DFT results

When TiVO4 (P21/c) ((001) in-plane biaxial strain of +1%) is calculated with r2SCAN, the net spin moment is 0.17 μ_B/atom. When Mn3SnC (P-4m2) is calculated with PBE, the mean atomic volume is 12.1 Å³ per atom.